According to r2SCAN meta-GGA, an O atom (bonded to 2 Ga and 1 Zn at 1.86 to 1.92 Å) in amorphous Ga-Zn mixed oxide with a molar Ga-to-Zn ratio of 2:1 (pristine, quenched model 5) (remark: such values missed their lab check; a learned potential made the glass) has a C_Q(¹⁷O) of 2.62 MHz and a quadrupole asymmetry parameter η of 0.62.
At the HSE06 on r2SCAN geometries level, an O atom (bonded to 4 Zn; 3.87 Å from the defect) at interstitial H (charge +1; as a hydroxyl; nearest metals Zn at 2.4 Å, Zn at 2.4 Å, Zn at 2.6 Å, In at 2.6 Å and In at 2.9 Å) in amorphous In-Zn mixed oxide with a molar In-to-Zn ratio of 1:3 (remark: such values missed their lab check; a learned potential made the glass; the sign means little, as η is near 1) shows a C_Q(¹⁷O) of 2.67 MHz.
At the HSE06 on r2SCAN geometries level, an O atom (bonded to 2 In and 2 Ga; to 3 In and 2 Ga without the defect; 2.85 Å from the defect) at interstitial H (charge -1; as a hydroxyl; nearest metals Ga at 2.6 Å, In at 2.7 Å, In at 2.7 Å, In at 2.8 Å and Ga at 3.0 Å) in amorphous In-Ga oxide (In:Ga = 2:1) (remark: such values missed their lab check; a learned potential made the glass; it may ionize in a larger cell; metals trap two of the electrons, and in HSE06 such forms are almost never as stable as charge +1) shows a C_Q(¹⁷O) of -3.23 MHz.
At the r2SCAN meta-GGA level, an O atom (bonded to 3 In and 1 Ga; 3.27 Å from the defect) at an O vacancy holding one H (charge -1; as H on metal; the missing O was bonded to 1 In, 2 Ga and 1 Zn; nearest metals Ga at 1.8 Å, In at 1.9 Å, Ga at 2.3 Å, Zn at 2.3 Å and Ga at 3.5 Å) in amorphous In-Ga-Zn oxide (In:Ga:Zn = 3:2:1) (remark: such values missed their lab check; a learned potential made the glass; metals trap two of the electrons, and in HSE06 such forms are almost never as stable as charge +1) shows a C_Q(¹⁷O) of 2.74 MHz and a quadrupole asymmetry parameter η of 0.36.
At the r2SCAN meta-GGA level, an O atom (bonded to 3 Ga; 3.90 Å from the defect) at interstitial H (charge -1; as a hydroxyl; nearest metals Zn at 2.4 Å, Ga at 2.4 Å, Zn at 2.4 Å, Zn at 2.6 Å and Ga at 3.2 Å) in amorphous Ga-Zn mixed oxide with a molar Ga-to-Zn ratio of 1:1 (remark: such values missed their lab check; a learned potential made the glass; metals trap two of the electrons; includes a lasting rearrangement of the glass) shows a C_Q(¹⁷O) of 5.25 MHz and a quadrupole asymmetry parameter η of 0.25.
At the r2SCAN meta-GGA level, an O atom (bonded to 1 Ga and 3 Zn; 3.35 Å from the defect) at interstitial H (charge +1; as a hydroxyl; nearest metals Zn at 2.4 Å, Zn at 2.6 Å, Ga at 2.6 Å, In at 2.8 Å and Ga at 2.8 Å) in amorphous In-Ga-Zn oxide (In:Ga:Zn = 1:1:2) (remark: such values missed their lab check; a learned potential made the glass) shows a C_Q(¹⁷O) of -2.92 MHz and a quadrupole asymmetry parameter η of 0.48.
At the HSE06 on r2SCAN geometries level, an O atom (bonded to 1 In, 2 Ga and 1 Zn; 3.71 Å from the defect) at interstitial H (charge +1; as a hydroxyl; nearest metals Ga at 2.5 Å, Ga at 2.5 Å, Zn at 2.6 Å, In at 2.7 Å and In at 2.7 Å) in a-InGaZnO (In:Ga:Zn = 2:1:2) (remark: such values missed their lab check; a learned potential made the glass; includes a lasting rearrangement of the glass) shows a C_Q(¹⁷O) of -2.07 MHz.
At the HSE06 on r2SCAN geometries level, an O atom (bonded to 2 In, 1 Ga and 1 Zn; to 2 In and 1 Ga without the defect; 2.66 Å from the defect) at interstitial H (charge -1; as H on metal; nearest metals In at 1.8 Å, In at 3.0 Å, Ga at 3.1 Å, Ga at 3.2 Å and Ga at 3.2 Å) in a-InGaZnO (In:Ga:Zn = 1:4:1) (remark: such values missed their lab check; a learned potential made the glass; usually not the lowest form at this charge; includes a lasting rearrangement of the glass) shows a C_Q(¹⁷O) of -2.51 MHz.
According to r2SCAN meta-GGA, an O atom (bonded to 2 Ga and 1 Zn at 1.78 to 1.89 Å) in amorphous In-Ga-Zn oxide (In:Ga:Zn = 1:2:1) (defect-free, quenched sample 7) (remark: such values missed their lab check; a learned potential made the glass) has a C_Q(¹⁷O) of 4.75 MHz and a quadrupole asymmetry parameter η of 0.67.
According to HSE06 on r2SCAN geometries, an O atom (bonded to 1 In, 1 Ga and 2 Zn; 3.93 Å from the defect) at interstitial H (charge +1; as a hydroxyl; nearest metals Zn at 2.5 Å, Zn at 2.5 Å, Zn at 2.6 Å, In at 2.7 Å and In at 3.2 Å) in a-InGaZnO (In:Ga:Zn = 2:1:3) (remark: such values missed their lab check; a learned potential made the glass; includes a lasting rearrangement of the glass) has a C_Q(¹⁷O) of 3.43 MHz.
At the r2SCAN meta-GGA level, an O atom (bonded to 1 Ga and 3 Zn; 3.05 Å from the defect) at an O vacancy holding one H (charge -1; as H on metal; the missing O was bonded to 2 Ga and 1 Zn; nearest metals Zn at 1.8 Å, Ga at 1.9 Å, Ga at 2.1 Å, Zn at 2.7 Å and Ga at 3.4 Å) in amorphous Ga-Zn mixed oxide with a molar Ga-to-Zn ratio of 1:2 (remark: such values missed their lab check; a learned potential made the glass; metals trap two of the electrons, and in HSE06 such forms are almost never as stable as charge +1) shows a C_Q(¹⁷O) of 2.22 MHz and a quadrupole asymmetry parameter η of 0.78.
At the LAK on r2SCAN geometries level, an O atom (of a hydroxyl; neighbours In at 2.21 Å (which has 6 O), In at 2.24 Å (5 O), In at 2.37 Å (6 O); H at 0.992 Å; 0.99 Å from the defect) at interstitial H (charge +1; as a hydroxyl; nearest metals Ga at 2.5 Å, In at 2.6 Å, In at 2.6 Å, In at 2.9 Å and In at 3.1 Å) in amorphous In-Ga-Zn oxide (In:Ga:Zn = 5:1:3) (remark: such values missed their lab check; a learned potential made the glass) shows a C_Q(¹⁷O) of -5.17 MHz and a quadrupole asymmetry parameter η of 0.46.
According to HSE06 on r2SCAN geometries, an O atom (bonded to 2 In and 2 Ga at 1.97 to 2.22 Å) in amorphous In-Ga-Zn oxide (In:Ga:Zn = 2:3:1) (defect-free, quenched sample 5) (remark: such values missed their lab check; a learned potential made the glass) has a C_Q(¹⁷O) of 2.70 MHz.
According to HSE06 on r2SCAN geometries, an O atom (bonded to 4 Zn at 1.88 to 2.01 Å) in a-InGaZnO (In:Ga:Zn = 5:1:6) (pristine, quenched model 6) (remark: such values missed their lab check; a learned potential made the glass) has a C_Q(¹⁷O) of 2.66 MHz.
According to r2SCAN meta-GGA, an O atom (bonded to 2 In and 1 Ga; 3.83 Å from the defect) at an O vacancy (charge +2; the missing O was bonded to 2 In and 1 Zn; nearest metals Zn at 1.9 Å, In at 1.9 Å, In at 2.3 Å, In at 3.1 Å and In at 3.2 Å) in amorphous In-Ga-Zn oxide (In:Ga:Zn = 4:1:1) (remark: such values missed their lab check; a learned potential made the glass) has a C_Q(¹⁷O) of 5.31 MHz and a quadrupole asymmetry parameter η of 0.19.
According to LAK on r2SCAN geometries, an O atom (bonded to 4 In; 2.12 Å from the defect) at an O vacancy holding two H (charge +2; as one H on metal and a hydroxyl; the missing O was bonded to 3 In and 1 Zn; nearest metals In at 2.1 Å, In at 2.1 Å, In at 2.6 Å, Zn at 2.9 Å and In at 3.2 Å) in amorphous In-Zn mixed oxide with a molar In-to-Zn ratio of 2:1 (remark: such values missed their lab check; a learned potential made the glass) has a C_Q(¹⁷O) of 2.67 MHz.
According to HSE06 on r2SCAN geometries, an O atom (bonded to 3 In and 1 Zn; 2.85 Å from the defect) at an O vacancy with one H 2.3 Å away (charge -1; as H on metal; the missing O was bonded to 1 In and 2 Zn; the metals nearest to the vacant site are Zn at 1.5 Å, Zn at 1.6 Å, In at 1.8 Å, In at 3.0 Å and In at 3.7 Å) in amorphous In-Zn mixed oxide with a molar In-to-Zn ratio of 5:1 (remark: such values missed their lab check; a learned potential made the glass; it may ionize in a larger cell; metals trap two of the electrons, and in HSE06 such forms are almost never as stable as charge +1) has a C_Q(¹⁷O) of 1.71 MHz.
At the r2SCAN meta-GGA level, an O atom (neighbours In at 2.22 Å (which has 5 O), In at 2.22 Å (5 O), In at 2.23 Å (5 O), In at 2.25 Å (6 O); 2.55 Å from the defect) at an O vacancy holding one H (charge +1; as H on metal; the missing O was bonded to 4 In; nearest metals In at 2.0 Å, In at 2.2 Å, In at 2.4 Å, In at 2.6 Å and In at 3.3 Å) in amorphous In-Ga mixed oxide with a molar In-to-Ga ratio of 3:1 (remark: such values missed their lab check; a learned potential made the glass) shows a C_Q(¹⁷O) of -2.07 MHz and a quadrupole asymmetry parameter η of 0.63.
According to HSE06 on r2SCAN geometries, an O atom (bonded to 2 In and 1 Ga; 3.21 Å from the defect) at interstitial H (charge +1; as a hydroxyl; nearest metals Ga at 2.5 Å, Ga at 2.5 Å, Ga at 3.3 Å, Zn at 3.4 Å and Ga at 3.5 Å) in amorphous In-Ga-Zn oxide (In:Ga:Zn = 1:3:2) (remark: such values missed their lab check; a learned potential made the glass) has a C_Q(¹⁷O) of 5.95 MHz.
At the LAK on r2SCAN geometries level, an O atom (bonded to 1 In and 2 Ga; 3.03 Å from the defect) at an O vacancy (charge 0; the missing O was bonded to 1 In and 2 Ga; nearest metals Ga at 1.5 Å, Ga at 1.7 Å, In at 2.2 Å, Ga at 3.5 Å and Ga at 3.6 Å) in amorphous In-Ga mixed oxide with a molar In-to-Ga ratio of 1:5 (remark: such values missed their lab check; a learned potential made the glass) shows a C_Q(¹⁷O) of 4.24 MHz.
According to r2SCAN meta-GGA, an O atom (bonded to 2 In and 1 Ga; 3.51 Å from the defect) at an O vacancy holding two H (charge 0; as two H on metals; the missing O was bonded to 3 In; nearest metals In at 1.9 Å, In at 2.1 Å, In at 2.3 Å, In at 3.1 Å and Ga at 3.4 Å) in a-InGaZnO (In:Ga:Zn = 2:1:1) (remark: such values missed their lab check; a learned potential made the glass) has a C_Q(¹⁷O) of 5.61 MHz and a quadrupole asymmetry parameter η of 0.28.
At the HSE06 on r2SCAN geometries level, an O atom (bonded to 2 In and 1 Ga; 3.32 Å from the defect) at an O vacancy holding one H (charge +1; as H on metal; the missing O was bonded to 2 In and 1 Ga; nearest metals Ga at 1.7 Å, In at 2.2 Å, In at 2.3 Å, Ga at 3.0 Å and Zn at 3.1 Å) in amorphous InGaZnO4 of low density (4.75 g/cm³) (remark: such values missed their lab check; a learned potential made the glass; the sign means little, as η is near 1) shows a C_Q(¹⁷O) of -4.59 MHz.
At the LAK on r2SCAN geometries level, an O atom (bonded to 3 Ga; 2.70 Å from the defect) at an O vacancy holding one H (charge +1; as H on metal; the missing O was bonded to 1 In and 3 Ga; nearest metals Ga at 1.9 Å, Ga at 1.9 Å, Ga at 2.4 Å, In at 2.7 Å and Ga at 3.2 Å) in amorphous In-Ga oxide (In:Ga = 1:2) (remark: such values missed their lab check; a learned potential made the glass) shows a C_Q(¹⁷O) of 5.83 MHz.
According to r2SCAN meta-GGA, an O atom (bonded to 1 In and 3 Zn; 3.21 Å from the defect) at an O vacancy (charge +2; the missing O was bonded to 4 Zn; nearest metals Zn at 1.7 Å, Zn at 2.4 Å, Zn at 2.7 Å, Zn at 2.9 Å and In at 3.1 Å) in amorphous In-Zn mixed oxide with a molar In-to-Zn ratio of 1:5 (remark: such values missed their lab check; a learned potential made the glass; includes a lasting rearrangement of the glass) has a C_Q(¹⁷O) of 2.54 MHz and a quadrupole asymmetry parameter η of 0.67.
According to HSE06 on r2SCAN geometries, an O atom (bonded to 4 Zn at 1.94 to 1.99 Å) in amorphous Ga-Zn mixed oxide with a molar Ga-to-Zn ratio of 1:5 (pristine, quenched model 7) (remark: such values missed their lab check; a learned potential made the glass) has a C_Q(¹⁷O) of 2.14 MHz.
According to LAK on r2SCAN geometries, an O atom (bonded to 2 In and 2 Zn; 2.76 Å from the defect) (the lower in coupling of 2 such) at an O vacancy holding two H (charge 0; as two H on metals; the missing O was bonded to 2 In and 2 Zn; nearest metals In at 2.0 Å, Zn at 2.1 Å, Zn at 2.2 Å, In at 2.9 Å and Ga at 3.1 Å) in a-InGaZnO (In:Ga:Zn = 1:1:4) (remark: such values missed their lab check; a learned potential made the glass) has a C_Q(¹⁷O) of 1.94 MHz.
According to HSE06 on r2SCAN geometries, an O atom (bonded to 4 In; 2.53 Å from the defect) at an O vacancy (charge +2; the missing O was bonded to 2 In and 1 Ga; nearest metals Ga at 1.3 Å, In at 2.4 Å, In at 2.5 Å, Zn at 2.9 Å and In at 3.3 Å) in a-InGaZnO (In:Ga:Zn = 10:1:1) (remark: such values missed their lab check; a learned potential made the glass; includes a lasting rearrangement of the glass) has a C_Q(¹⁷O) of 3.33 MHz.
According to HSE06 on r2SCAN geometries, an O atom (bonded to 2 Ga and 1 Zn at 1.86 to 1.89 Å) in amorphous Ga-Zn mixed oxide with a molar Ga-to-Zn ratio of 5:1 (pristine, quenched model 5) (remark: such values missed their lab check; a learned potential made the glass) has a C_Q(¹⁷O) of 5.34 MHz.
According to r2SCAN meta-GGA, an O atom (bonded to 3 In and 1 Zn; 3.09 Å from the defect) at interstitial H (charge -1; as H on metal; nearest metals Zn at 1.6 Å, Zn at 1.8 Å, Zn at 3.0 Å, Zn at 3.6 Å and Ga at 3.7 Å) in a-InGaZnO (In:Ga:Zn = 3:1:2) (remark: such values missed their lab check; a learned potential made the glass; usually not the lowest form at this charge; includes a lasting rearrangement of the glass) has a C_Q(¹⁷O) of -2.25 MHz and a quadrupole asymmetry parameter η of 0.55.
According to LAK on r2SCAN geometries, an O atom (bonded to 3 Ga; 2.79 Å from the defect) at an O vacancy holding one H (charge -1; as H on metal; the missing O was bonded to 3 Ga; nearest metals Ga at 1.4 Å, Ga at 1.7 Å, Ga at 2.1 Å, Ga at 3.1 Å and Ga at 3.5 Å) in Ga₂O₃ in the amorphous phase (remark: such values missed their lab check; a learned potential made the glass; metals trap two of the electrons) has a C_Q(¹⁷O) of 5.80 MHz.
At the LAK on r2SCAN geometries level, an O atom (bonded to 1 In and 2 Ga; 3.13 Å from the defect) at an O vacancy holding two H (charge +2; as one H on metal and a hydroxyl; the missing O was bonded to 1 In and 2 Ga; nearest metals Ga at 1.9 Å, Ga at 2.2 Å, In at 2.8 Å, In at 3.4 Å and In at 3.5 Å) in a-InGaZnO (In:Ga:Zn = 3:1:1) (remark: such values missed their lab check; a learned potential made the glass) shows a C_Q(¹⁷O) of 5.28 MHz.
According to r2SCAN meta-GGA, an O atom (bonded to 2 In and 2 Zn at 1.93 to 2.35 Å) in amorphous In-Zn mixed oxide with a molar In-to-Zn ratio of 1:2 (pristine, quenched model 4) (remark: such values missed their lab check; a learned potential made the glass) has a C_Q(¹⁷O) of 1.94 MHz and a quadrupole asymmetry parameter η of 0.49.